Simulation summary

compound & space group & theory & remark & result \\
\hline
triclinic C₁₃H₁₈N₄O₂S & No. 2 & r2SCAN+rVV10 & - & N 2p orbital occupancy per atom 3.4; nitrogen 2p band centre (filled states only, valence band top at zero) -4.77 eV; S 3p orbital occupancy per atom 4.4; sulfur 3p band centre (filled states only, valence band top at zero) -1.22 eV \\
monoclinic Mg₈Pd₂In & No. 12 & r²SCAN & - & shear modulus 26.3 GPa; modulus of elasticity 67.8 GPa; Poisson's ratio ν 0.29; crystal density 3.98 g/cc; bulk modulus 51.9 GPa; universal anisotropy index A^U 0.92 \\
hexagonal C₉H₂₁O₄P & No. 173 & r2SCAN+rVV10 shifted to the HSE06 gap & - & optical absorption edge at 1 μm⁻¹ (direct transitions only) 7.33 eV; computed absorption onset energy minus bandgap 0.17 eV; optical absorption edge at 10 μm⁻¹ (direct transitions only) 7.72 eV; direct-transition absorption coefficient α(589 nm) 0.00 per μm; ideal solar cell efficiency η (thickness L = 0.5 μm, direct absorption) 0.0 % \\
monoclinic Rb₃CaPu₂S₆ & No. 12 & r2SCAN+rVV10 & - & minimum Pu–S interatomic distance 2.76 Å; minimum Ca–S interatomic distance 2.86 Å; minimum Rb–S interatomic distance 3.27 Å \\
trigonal NaAgMnBr₆ & No. 149 & r2SCAN+U+rVV10 & - & Bader partial charge averaged over Na sites 0.88 e; Bader partial charge averaged over Ag sites 0.74 e; Bader partial charge averaged over Mn sites 1.38 e; Bader partial charge averaged over Br sites -0.50 e \\
HfPt3Zn2 & P-3m1 & r²SCAN & - & absorptive part of the interband relative permittivity at 0.5 eV 124; absorptive part of the interband relative permittivity at 0.75 eV 56; absorptive part of the interband relative permittivity at 1 eV 35; absorptive part of the interband relative permittivity at 1.25 eV 21; absorptive part of the interband relative permittivity at 1.5 eV 14; absorptive part of the interband relative permittivity at 2 eV 10 \\
monoclinic Y₆SnTe₂Se₃ & No. 12 & r2SCAN+rVV10 & - & absorptive part of the interband relative permittivity at 3 eV 6.9; absorptive part of the interband relative permittivity at 5 eV 7.6 \\
tetragonal Sr₂Pd₃PtSb₄ & No. 115 & r²SCAN & - & CIE 1976 lightness 74; colour parameter a* 9; b* 18; metric chroma C*ab 20 \\
rhombohedral NiPtF₂ & No. 166 & r2SCAN+U+rVV10 & elastically unstable & crystal density 8.47 g/cc \\
Sr3Pd7Sb2 & P2/m & r²SCAN & - & absorption cross section per unit volume of a small sphere in water from 400 to 700 nm 22 μm²/μm³; absorption cross section per unit volume of a small sphere in water from 700 to 1350 nm 7.7 μm²/μm³ \\
tetragonal Fe₃Ir₄ & No. 139 & r²SCAN & - & Fe 3d orbital occupancy per atom 6.6; band center ε_3d − EF of occupied Fe states -3.25 eV; Ir 5d orbital occupancy per atom 8.0; band center ε_5d − EF of occupied Ir states -3.51 eV \\
orthorhombic Pd₃Bi & No. 59 & r²SCAN & - & elastic constant C11 184 GPa; elastic constant C12 107 GPa; elastic constant C13 113 GPa; elastic constant C22 195 GPa; elastic constant C23 119 GPa; elastic constant C33 177 GPa \\
orthorhombic Tb₂OsB₆ & No. 55 & r²SCAN & - & 5d-projected local density of states at the Fermi level per eV per terbium atom 0.15; 5d-projected local density of states at the Fermi level per eV per osmium atom 0.10; 2p-projected local density of states at the Fermi level per eV per boron atom 0.030 \\
monoclinic KFeSeS & No. 5 & r2SCAN+rVV10 & - & hole effective density of states (Nv) at room temperature 6.9e+19 cm^-3; VB1–VB2 splitting in the spin channel of the VBM 0.17 eV; absolute VBM↑–VBM↓ separation 0.01 eV \\
tetragonal K₃AuO₂ & No. 136 & r²SCAN & - & average atomic basin volume of potassium from Bader analysis 21.1 Å^3; average atomic basin volume of gold from Bader analysis 34.6 Å^3; average atomic basin volume of oxygen from Bader analysis 17.9 Å^3 \\
cubic YbMgTl₂ & No. 225 & r²SCAN & - & real part of the dielectric function at 633 nm -20; imaginary part of the dielectric function at 633 nm 11 \\